Simulation summary

crystal & case & functional & remark & result \\
\hline
clean (100) surface of TiN & reaction Ru(PhEt)(Et-chd) → Ru(PhEt)* + Et-chd* (Ru(PhEt)(Et-chd) = (1-ethyl-1,4-cyclohexadiene)(ethylbenzene)ruthenium) at a full inhibitor layer of butanethiol (bound by BuSH → C4H9S* + ½ H2; 5.6 per nm²), 1.78 nm² supercell, gas pressure 10 Pa & transition-state theory on r²SCAN+rVV10 & not checked against measurements; from a constrained structure, not a true saddle; its electronic state is in doubt; the final products' energy is unknown; the inhibitors move aside, over an unknown barrier; the reference layer relaxed to a lower form; with estimated vibrations & log10 of the site-normalised net rate (s⁻¹) at 150 °C, parallel reactions not considered -96.6; log10 of the site-normalised net rate (s⁻¹) at 250 °C, parallel reactions not considered -78.4; log10 of the site-normalised net rate (s⁻¹) at 350 °C, parallel reactions not considered -66.0 \\
a-SiO$_2$ (4.1 OH/nm²) & reaction [C5H13O2Si]* + Mo(PhEt)2 → [C5H13O2Si]Mo(PhEt)* + PhEt (Mo(PhEt)2 = bis(ethylbenzene)molybdenum) at a full inhibitor layer of trimethoxy(propyl)silane (bound by Si(nPr)(OMe)3 + H* → SiC5H13O2* + CH4O; 2.8 per nm²), less one molecule per cell,, 1.45 nm² supercell, gas pressure 10 Pa & transition-state theory on rev-vdW-DF2//r²SCAN+rVV10 & not checked against measurements; from a constrained structure, not a true saddle; one patch of a glass that a learned potential made; the constraint may raise the top; the slab has a lower form; with estimated vibrations & log10 of the site-normalised net rate (s⁻¹) at 150 °C, parallel reactions not considered -27.5; log10 of the site-normalised net rate (s⁻¹) at 250 °C, parallel reactions not considered -22.6; log10 of the site-normalised net rate (s⁻¹) at 350 °C, parallel reactions not considered -19.3 \\
amorphous Si$_3$N$_4$ film surface with NH$_2$ and NH site densities of 4.3 and 4.3 nm⁻², respectively & reaction [C5H7O2]* + Mo(NtBu)2(NMe2)2 → NMe2* + [C5H7O2]Mo(NtBu)2(NMe2) (Mo(NtBu)2(NMe2)2 = bis(tert-butylimido)bis(dimethylamido)molybdenum) at a full inhibitor layer of acetylacetone (enol) (bound by Hacac + NH2* → C5H7O2* + NH3; 3.4 per nm²), 1.16 nm² supercell, gas pressure 10 Pa & transition-state theory on ωB97M-V//r²SCAN+rVV10 & not checked against measurements; crowded by its periodic images; from a constrained structure, not a true saddle; its edge-sharing tetrahedra may be unusually reactive; one patch of a glass that a learned potential made; the final products' energy is unknown; the slab has a lower form; with estimated vibrations & log10 of the site-normalised net rate (s⁻¹) at 150 °C, parallel reactions not considered -59.6; log10 of the site-normalised net rate (s⁻¹) at 250 °C, parallel reactions not considered -49.2; log10 of the site-normalised net rate (s⁻¹) at 350 °C, parallel reactions not considered -42.1 \\
a-HfO$_2$ (6.7 OH/nm²) & reaction [I]* + Hf(NMe2)4 → NMe2* + [I]Hf(NMe2)3 (Hf(NMe2)4 = tetrakis(dimethylamido)hafnium) at a full inhibitor layer of iodoethane (bound by EtI → C2H5* + I*; 1.7 per nm²), 1.19 nm² supercell, gas pressure 10 Pa & transition-state theory on optB88-vdW//r²SCAN+rVV10 & not checked against measurements; crowded by its periodic images; from a constrained structure, not a true saddle; one patch of a glass that a learned potential made; other bonds change too; the adsorbed product is only the whole precursor, with a bridging ligand; the constraint may raise the top; with estimated vibrations & log10 of the site-normalised net rate (s⁻¹) at 150 °C, parallel reactions not considered -3.5; log10 of the site-normalised net rate (s⁻¹) at 250 °C, parallel reactions not considered -4.3; log10 of the site-normalised net rate (s⁻¹) at 350 °C, parallel reactions not considered -4.9 \\
clean W(110) & reaction Hf(OtBu)4 → C16H35HfO4* + H* (by C-H scission; Hf(OtBu)4 = tetrakis(tert-butoxo)hafnium) at a full inhibitor layer of 3-hexyne (bound by hexyne → C6H9* + ½ H2; 3.4 per nm²), 1.48 nm² supercell, gas pressure 10 Pa & transition-state theory on optB88-vdW//r²SCAN+rVV10 & not checked against measurements; assumes that the H is carried off; with estimated vibrations & log10 of the site-normalised net rate (s⁻¹) at 150 °C, parallel reactions not considered -26.3; log10 of the site-normalised net rate (s⁻¹) at 250 °C, parallel reactions not considered -22.7; log10 of the site-normalised net rate (s⁻¹) at 350 °C, parallel reactions not considered -20.2 \\
clean Ru(0001) & reaction HfCp(NMe2)3 → C11H22HfN3* + H* (by C-H scission; HfCp(NMe2)3 = (cyclopentadienyl)tris(dimethylamido)hafnium) at a full inhibitor layer of 1,2,4-triazole (bound by triazole → C2H3N3*; 3.8 per nm²), 1.57 nm² supercell, gas pressure 10 Pa & transition-state theory on r²SCAN+rVV10 & not checked against measurements; assumes that the H is carried off; with estimated vibrations & log10 of the site-normalised net rate (s⁻¹) at 150 °C, parallel reactions not considered -6.7; log10 of the site-normalised net rate (s⁻¹) at 250 °C, parallel reactions not considered -6.7; log10 of the site-normalised net rate (s⁻¹) at 350 °C, parallel reactions not considered -6.8 \\
a-Ta$_2$O$_5$ (4.7 OH/nm²) & reaction O-H* + Ru(tmm)(CO)3 → O-Ru(CO)3(tmm·H)* (Ru(tmm)(CO)3 = tricarbonyl(trimethylenemethane)ruthenium) at a full inhibitor layer of trimethoxy(propyl)silane (bound by Si(nPr)(OMe)3 + H* → SiC5H13O2* + CH4O; 1.6 per nm²), 1.27 nm² supercell, gas pressure 10 Pa & transition-state theory on optB88-vdW//r²SCAN+rVV10 & not checked against measurements; a higher saddle may lie on the way; an unconfirmed saddle; one patch of a glass that a learned potential made; the product can fall back, so it assumes a further step that takes 1 s; the slab has a lower form; with estimated vibrations & log10 of the site-normalised net rate (s⁻¹) at 150 °C, parallel reactions not considered -7.7; log10 of the site-normalised net rate (s⁻¹) at 250 °C, parallel reactions not considered -7.7; log10 of the site-normalised net rate (s⁻¹) at 350 °C, parallel reactions not considered -8.7 \\
amorphous Al2O3 with 7.2 OH per nm² & reaction O-[C3H9Si]* + Mo(NtBu)2(NMe2)2 → O-Mo(NtBu)2(NMe2)* + [C3H9Si]NMe2 (Mo(NtBu)2(NMe2)2 = bis(tert-butylimido)bis(dimethylamido)molybdenum) at a full inhibitor layer of (dimethylamino)trimethylsilane (bound by SiMe3(NMe2) + H* → SiC3H9* + C2H7N; 2.7 per nm²), 1.11 nm² cell, gas at 10 Pa & transition-state theory on optB88-vdW//r²SCAN+rVV10 & not checked against measurements; crowded by its periodic images; one patch of a glass that a learned potential made; the slab has a lower form; with estimated vibrations & log10 of the site-normalised net rate (s⁻¹) at 150 °C, parallel reactions not considered -19.2; log10 of the site-normalised net rate (s⁻¹) at 250 °C, parallel reactions not considered -16.6; log10 of the site-normalised net rate (s⁻¹) at 350 °C, parallel reactions not considered -14.8 \\
clean Cu(111) & reaction Ru(tmm)(CO)3 → Ru(CO)3* + tmm* (Ru(tmm)(CO)3 = tricarbonyl(trimethylenemethane)ruthenium) at a full inhibitor layer of 1-octanethiol (bound by OctSH → C8H17S* + ½ H2; 6.1 per nm²), less one molecule per cell,, 1.48 nm² supercell, gas pressure 10 Pa & transition-state theory on r²SCAN+rVV10 & not checked against measurements; from a constrained structure, not a true saddle; the final products' energy is unknown; the inhibitors move aside, over an unknown barrier; with estimated vibrations & log10 of the site-normalised net rate (s⁻¹) at 150 °C, parallel reactions not considered -33.5; log10 of the site-normalised net rate (s⁻¹) at 250 °C, parallel reactions not considered -27.2; log10 of the site-normalised net rate (s⁻¹) at 350 °C, parallel reactions not considered -22.9 \\
clean Mo(110) & reaction MoCl5 → MoCl4* + Cl* at a full inhibitor layer of pivalic acid (bound by tBuCOOH → C5H9O* + O* + ½ H2; 2.6 per nm²), 1.54 nm² supercell, gas pressure 10 Pa & transition-state theory on optB88-vdW//r²SCAN+rVV10 & not checked against measurements; from a constrained structure, not a true saddle; other bonds change too; the adsorbed precursor is ionized, so this holds only at about one per cell; the inhibitors move aside, over an unknown barrier; the product can fall back, so it assumes a further step that takes 1 s; the top may be a constrained point on the way into the layer; with estimated vibrations & log10 of the site-normalised net rate (s⁻¹) at 250 °C, parallel reactions not considered 1.6; log10 of the site-normalised net rate (s⁻¹) at 400 °C, parallel reactions not considered -1.9; log10 of the site-normalised net rate (s⁻¹) at 550 °C, parallel reactions not considered -4.1 \\
hydroxylated monoclinic ZrO$_2$($\bar{1}$11) with 4.5 bridging OH nm⁻² & reaction [C6H6N]* + Ru(tmm)(CO)3 → [C6H6N]Ru(tmm)(CO)2* + CO (Ru(tmm)(CO)3 = tricarbonyl(trimethylenemethane)ruthenium) at a full inhibitor layer of aniline (bound by aniline + OH* → C6H6N* + H2O; 2.3 per nm²), 1.33 nm² supercell, gas pressure 10 Pa & transition-state theory on optB88-vdW//r²SCAN+rVV10 & not checked against measurements; an unconfirmed saddle; the separated products may be too high; with estimated vibrations & log10 of the site-normalised net rate (s⁻¹) at 150 °C, parallel reactions not considered -12.1; log10 of the site-normalised net rate (s⁻¹) at 250 °C, parallel reactions not considered -9.9; log10 of the site-normalised net rate (s⁻¹) at 350 °C, parallel reactions not considered -8.3 \\